Formula  System  Functional  Remark  Energy level above the valence band of silicon for a vertical change of charge state from 0 to -1 [eV]  Structural relaxation energy after vertical charging, q = 0 to q = -1 [eV]  Energy level above the valence band of silicon for a vertical change of charge state from -1 to 0 [eV]  Structural relaxation energy after vertical charging, q = -1 to q = 0 [eV]  ΔQ between the relaxed geometries of charge states 0 and -1 [amu^½ Å]
near-interface N_Si in the SiO2/Si(001) system  1.4 Å deep on the Si side of interface 2, 4 Si bonds at the site  HSE06  one site in one model; this method missed its lab check  1.21  0.28  0.56  0.37  2.8